{"compound": "Y2NiPt3Ge4", "space_group": "P-4m2", "method": "DFT-r2SCAN", "unscreened Drude plasma frequency ħω_p [eV]": 4.77, "unscreened plasma energy (minimum over polarisation directions) [eV]": 4.19, "ħω of the lowest plasmon [eV]": 16.69, "localised surface plasmon Q factor (−ε1/ε2) for 633 nm light": 0.37, "solar-weighted absorptance of an optically thick sample [%]": 42, "luminous transmittance T_lum for a 10 nm thin film [%]": 37}
{"compound": "AgGaY₂", "space_group": "Amm2", "method": "DFT-r2SCAN", "unscreened Drude plasma frequency ħω_p [eV]": 3.24, "unscreened plasma energy (minimum over polarisation directions) [eV]": 2.30, "ħω of the lowest plasmon [eV]": 12.67, "localised surface plasmon Q factor (−ε1/ε2) for 633 nm light": 0.39, "solar-weighted absorptance of an optically thick sample [%]": 43, "luminous transmittance T_lum for a 10 nm thin film [%]": 38}
{"compound": "Si₄Ta₃Ti₂", "space_group": "P2₁/c", "method": "DFT-r2SCAN", "unscreened Drude plasma frequency ħω_p [eV]": 3.13, "unscreened plasma energy (minimum over polarisation directions) [eV]": 2.98, "ħω of the lowest plasmon [eV]": 19.89, "solar-weighted absorptance of an optically thick sample [%]": 44, "luminous transmittance T_lum for a 10 nm thin film [%]": 25, "hyperbolic bandwidth [eV]": 0.00}
{"compound": "Hf₄N₃S", "space_group": "P6₃/mmc", "method": "DFT-r2SCAN", "unscreened Drude plasma frequency ħω_p [eV]": 4.55, "unscreened plasma energy (minimum over polarisation directions) [eV]": 3.65, "ħω of the lowest plasmon [eV]": 19.50, "localised surface plasmon Q factor (−ε1/ε2) for 633 nm light": 0.43, "solar-weighted absorptance of an optically thick sample [%]": 31, "luminous transmittance T_lum for a 10 nm thin film [%]": 18}
{"compound": "CuLa₂Ni₂", "space_group": "P4/mbm", "method": "DFT-r2SCAN", "unscreened Drude plasma frequency ħω_p [eV]": 3.54, "unscreened plasma energy (minimum over polarisation directions) [eV]": 3.48, "ħω of the lowest plasmon [eV]": 11.15, "localised surface plasmon Q factor (−ε1/ε2) for 633 nm light": 0.22, "solar-weighted absorptance of an optically thick sample [%]": 38, "luminous transmittance T_lum for a 10 nm thin film [%]": 23}
{"compound": "LaAgSn2", "space_group": "P4/nmm", "method": "DFT-r2SCAN", "unscreened Drude plasma frequency ħω_p [eV]": 4.23, "unscreened plasma energy (minimum over polarisation directions) [eV]": 2.62, "ħω of the lowest plasmon [eV]": 12.62, "localised surface plasmon Q factor (−ε1/ε2) for 633 nm light": 0.28, "solar-weighted absorptance of an optically thick sample [%]": 37, "luminous transmittance T_lum for a 10 nm thin film [%]": 33}
{"compound": "BaRh4Sb12", "space_group": "Im-3", "method": "r2SCAN+rVV10", "unscreened Drude plasma frequency ħω_p [eV]": 2.02, "ħω of the lowest plasmon [eV]": 14.79, "solar-weighted absorptance of an optically thick sample [%]": 50, "luminous transmittance T_lum for a 10 nm thin film [%]": 15, "mean interband ε″ (800–2500 nm)": 13}
{"compound": "ordered Hf₁.₅Zr₁.₅In", "space_group": "Pmmm", "method": "DFT-r2SCAN", "unscreened Drude plasma frequency ħω_p [eV]": 3.43, "unscreened plasma energy (minimum over polarisation directions) [eV]": 3.31, "ħω of the lowest plasmon [eV]": 14.83, "localised surface plasmon Q factor (−ε1/ε2) for 633 nm light": 0.26, "solar-weighted absorptance of an optically thick sample [%]": 38, "luminous transmittance T_lum for a 10 nm thin film [%]": 24}
{"compound": "AgPuSn", "space_group": "P6₃/mmc", "method": "DFT-r2SCAN", "unscreened Drude plasma frequency ħω_p [eV]": 3.63, "unscreened plasma energy (minimum over polarisation directions) [eV]": 2.28, "ħω of the lowest plasmon [eV]": 13.60, "solar-weighted absorptance of an optically thick sample [%]": 45, "luminous transmittance T_lum for a 10 nm thin film [%]": 25, "hyperbolic bandwidth [eV]": 0.00}
{"compound": "Be₂₂W", "space_group": "Fd3̄m", "method": "DFT-r2SCAN", "unscreened Drude plasma frequency ħω_p [eV]": 3.80, "solar-weighted absorptance of an optically thick sample [%]": 43, "luminous transmittance T_lum for a 10 nm thin film [%]": 18, "mean interband ε″ (800–2500 nm)": 32}
{"compound": "CaCo₃Ge₂", "space_group": "P6/mmm", "method": "DFT-r2SCAN", "unscreened Drude plasma frequency ħω_p [eV]": 3.26, "unscreened plasma energy (minimum over polarisation directions) [eV]": 2.65, "ħω of the lowest plasmon [eV]": 17.02, "localised surface plasmon Q factor (−ε1/ε2) for 633 nm light": 0.10, "solar-weighted absorptance of an optically thick sample [%]": 44, "luminous transmittance T_lum for a 10 nm thin film [%]": 33}
{"compound": "SnTe₂", "space_group": "R3̄m", "method": "r2SCAN+rVV10", "unscreened Drude plasma frequency ħω_p [eV]": 2.73, "unscreened plasma energy (minimum over polarisation directions) [eV]": 2.47, "ħω of the lowest plasmon [eV]": 15.62, "localised surface plasmon Q factor (−ε1/ε2) for 633 nm light": 0.00, "solar-weighted absorptance of an optically thick sample [%]": 50, "luminous transmittance T_lum for a 10 nm thin film [%]": 38}
{"compound": "Al₃Gd₃Ge₂Os", "space_group": "P6̄2m", "method": "DFT-r2SCAN", "unscreened Drude plasma frequency ħω_p [eV]": 2.18, "ħω of the lowest plasmon [eV]": 15.30, "solar-weighted absorptance of an optically thick sample [%]": 53, "luminous transmittance T_lum for a 10 nm thin film [%]": 24, "hyperbolic bandwidth [eV]": 0.00, "mean interband ε″ (800–2500 nm)": 14}
{"compound": "Ag₂RuY₂", "space_group": "I4/mmm", "method": "DFT-r2SCAN", "unscreened Drude plasma frequency ħω_p [eV]": 3.60, "unscreened plasma energy (minimum over polarisation directions) [eV]": 3.35, "ħω of the lowest plasmon [eV]": 10.68, "localised surface plasmon Q factor (−ε1/ε2) for 633 nm light": 0.20, "solar-weighted absorptance of an optically thick sample [%]": 42, "luminous transmittance T_lum for a 10 nm thin film [%]": 31}
{"compound": "Cu₅NiZn₄", "space_group": "P4/mmm", "method": "DFT-r2SCAN", "unscreened Drude plasma frequency ħω_p [eV]": 7.78, "unscreened plasma energy (minimum over polarisation directions) [eV]": 7.55, "ħω of the lowest plasmon [eV]": 13.51, "localised surface plasmon Q factor (−ε1/ε2) for 633 nm light": 2.1, "solar-weighted absorptance of an optically thick sample [%]": 21, "luminous transmittance T_lum for a 10 nm thin film [%]": 40}
{"compound": "Cs₂Pd₂Te₄Th", "space_group": "C2/m", "method": "r2SCAN+rVV10", "unscreened Drude plasma frequency ħω_p [eV]": 1.62, "unscreened plasma energy (minimum over polarisation directions) [eV]": 0.38, "ħω of the lowest plasmon [eV]": 10.01, "solar-weighted absorptance of an optically thick sample [%]": 72, "luminous transmittance T_lum for a 10 nm thin film [%]": 53, "hyperbolic bandwidth [eV]": 0.20}
{"compound": "CMo₃Re₂", "space_group": "P4₁32", "method": "DFT-r2SCAN", "unscreened Drude plasma frequency ħω_p [eV]": 2.28, "localised surface plasmon Q factor (−ε1/ε2) for 633 nm light": 0.03, "solar-weighted absorptance of an optically thick sample [%]": 35, "luminous transmittance T_lum for a 10 nm thin film [%]": 14, "mean interband ε″ (800–2500 nm)": 71}
{"compound": "Sr4Fe3O10", "space_group": "I4/mmm", "method": "r2SCAN+U", "unscreened Drude plasma frequency ħω_p [eV]": 2.59, "unscreened plasma energy (minimum over polarisation directions) [eV]": 0.57, "ħω of the lowest plasmon [eV]": 4.12, "width of the transparent window on the high-energy side of the plasmon [eV]": 0.00, "solar-weighted absorptance of an optically thick sample [%]": 68, "luminous transmittance T_lum for a 10 nm thin film [%]": 67}
{"compound": "SrZrPd2", "space_group": "P4/mmm", "method": "DFT-r2SCAN", "unscreened Drude plasma frequency ħω_p [eV]": 4.20, "unscreened plasma energy (minimum over polarisation directions) [eV]": 3.29, "ħω of the lowest plasmon [eV]": 10.70, "localised surface plasmon Q factor (−ε1/ε2) for 633 nm light": 0.25, "solar-weighted absorptance of an optically thick sample [%]": 44, "luminous transmittance T_lum for a 10 nm thin film [%]": 35}
{"compound": "AsAu₅Pd₆", "space_group": "Immm", "method": "DFT-r2SCAN", "unscreened Drude plasma frequency ħω_p [eV]": 4.47, "unscreened plasma energy (minimum over polarisation directions) [eV]": 4.11, "localised surface plasmon Q factor (−ε1/ε2) for 633 nm light": 0.43, "solar-weighted absorptance of an optically thick sample [%]": 37, "luminous transmittance T_lum for a 10 nm thin film [%]": 27, "hyperbolic bandwidth [eV]": 0.00}
{"compound": "AgIn₈Sr₂", "space_group": "P4/mmm", "method": "DFT-r2SCAN", "unscreened Drude plasma frequency ħω_p [eV]": 5.53, "unscreened plasma energy (minimum over polarisation directions) [eV]": 4.68, "ħω of the lowest plasmon [eV]": 11.25, "localised surface plasmon Q factor (−ε1/ε2) for 633 nm light": 1.3, "solar-weighted absorptance of an optically thick sample [%]": 21, "luminous transmittance T_lum for a 10 nm thin film [%]": 22}
{"compound": "RhZr", "space_group": "Cmcm", "method": "DFT-r2SCAN", "unscreened Drude plasma frequency ħω_p [eV]": 3.93, "unscreened plasma energy (minimum over polarisation directions) [eV]": 2.39, "ħω of the lowest plasmon [eV]": 12.21, "solar-weighted absorptance of an optically thick sample [%]": 44, "luminous transmittance T_lum for a 10 nm thin film [%]": 24, "hyperbolic bandwidth [eV]": 0.00}
{"compound": "As₂SiTe₃Y₆", "space_group": "C2/m", "method": "r2SCAN+rVV10", "unscreened Drude plasma frequency ħω_p [eV]": 3.72, "unscreened plasma energy (minimum over polarisation directions) [eV]": 3.07, "ħω of the lowest plasmon [eV]": 15.93, "solar-weighted absorptance of an optically thick sample [%]": 63, "luminous transmittance T_lum for a 10 nm thin film [%]": 48, "hyperbolic bandwidth [eV]": 0.17}
{"compound": "As₄Ti₂W₃", "space_group": "Cm", "method": "DFT-r2SCAN", "unscreened Drude plasma frequency ħω_p [eV]": 1.88, "unscreened plasma energy (minimum over polarisation directions) [eV]": 1.74, "ħω of the lowest plasmon [eV]": 21.72, "solar-weighted absorptance of an optically thick sample [%]": 47, "luminous transmittance T_lum for a 10 nm thin film [%]": 25, "hyperbolic bandwidth [eV]": 0.00}
{"compound": "In₃Ni₂Sr₃", "space_group": "Cmcm", "method": "DFT-r2SCAN", "unscreened Drude plasma frequency ħω_p [eV]": 2.96, "unscreened plasma energy (minimum over polarisation directions) [eV]": 1.41, "ħω of the lowest plasmon [eV]": 10.65, "localised surface plasmon Q factor (−ε1/ε2) for 633 nm light": 0.36, "solar-weighted absorptance of an optically thick sample [%]": 39, "luminous transmittance T_lum for a 10 nm thin film [%]": 36}
{"compound": "SeSn₃Ti₅", "space_group": "P6₃/mcm", "method": "DFT-r2SCAN", "unscreened Drude plasma frequency ħω_p [eV]": 2.18, "unscreened plasma energy (minimum over polarisation directions) [eV]": 1.93, "ħω of the lowest plasmon [eV]": 17.28, "solar-weighted absorptance of an optically thick sample [%]": 47, "luminous transmittance T_lum for a 10 nm thin film [%]": 28, "hyperbolic bandwidth [eV]": 0.00}
{"compound": "Au₅Bi₂Sb₂", "space_group": "C2/m", "method": "r2SCAN+rVV10", "unscreened Drude plasma frequency ħω_p [eV]": 5.00, "unscreened plasma energy (minimum over polarisation directions) [eV]": 4.28, "ħω of the lowest plasmon [eV]": 10.82, "localised surface plasmon Q factor (−ε1/ε2) for 633 nm light": 0.73, "solar-weighted absorptance of an optically thick sample [%]": 27, "luminous transmittance T_lum for a 10 nm thin film [%]": 20}
{"compound": "NiAs-type SbTi", "method": "DFT-r2SCAN", "unscreened Drude plasma frequency ħω_p [eV]": 2.24, "unscreened plasma energy (minimum over polarisation directions) [eV]": 1.67, "ħω of the lowest plasmon [eV]": 18.12, "solar-weighted absorptance of an optically thick sample [%]": 52, "luminous transmittance T_lum for a 10 nm thin film [%]": 25, "hyperbolic bandwidth [eV]": 0.00}
{"compound": "BaCuPt₂Zn₄", "space_group": "R3̄m", "method": "DFT-r2SCAN", "unscreened Drude plasma frequency ħω_p [eV]": 4.35, "unscreened plasma energy (minimum over polarisation directions) [eV]": 3.00, "ħω of the lowest plasmon [eV]": 10.89, "localised surface plasmon Q factor (−ε1/ε2) for 633 nm light": 0.88, "solar-weighted absorptance of an optically thick sample [%]": 31, "luminous transmittance T_lum for a 10 nm thin film [%]": 34}
{"compound": "Rh2TaSn", "space_group": "I4/mmm", "method": "DFT-r2SCAN", "unscreened Drude plasma frequency ħω_p [eV]": 3.71, "ħω of the lowest plasmon [eV]": 15.75, "solar-weighted absorptance of an optically thick sample [%]": 48, "luminous transmittance T_lum for a 10 nm thin film [%]": 21, "hyperbolic bandwidth [eV]": 0.00, "mean interband ε″ (800–2500 nm)": 26}
{"compound": "Hf3O", "space_group": "P6322", "method": "DFT-r2SCAN", "unscreened Drude plasma frequency ħω_p [eV]": 2.78, "unscreened plasma energy (minimum over polarisation directions) [eV]": 2.01, "ħω of the lowest plasmon [eV]": 14.45, "solar-weighted absorptance of an optically thick sample [%]": 49, "luminous transmittance T_lum for a 10 nm thin film [%]": 26, "hyperbolic bandwidth [eV]": 0.00}
{"compound": "K₄S₈ThY₃", "space_group": "R3̄m", "method": "r2SCAN+rVV10", "unscreened Drude plasma frequency ħω_p [eV]": 2.01, "unscreened plasma energy (minimum over polarisation directions) [eV]": 1.72, "ħω of the lowest plasmon [eV]": 0.90, "onset of interband transitions [eV]": 1.37, "width of the transparent window on the high-energy side of the plasmon [eV]": 0.47, "solar-weighted absorptance of an optically thick sample [%]": 83}